{"compound": "clean RuAl(110)", "system": "ordered monolayer of the thiol C6HF5S (R-SH → RS* + ½ H2, R = pentafluorophenyl), 3.99 molecules per nm², 2 per cell", "method": "rev-vdW-DF2", "remark": "r2SCAN+rVV10's magnetism here may be an artefact; a packing with broken molecules is lower, so the layer may not last", "mean number of surface anchoring bonds [per molecule]": 2, "average adsorbate–substrate bond length d(S–Ru) [Å]": 2.31}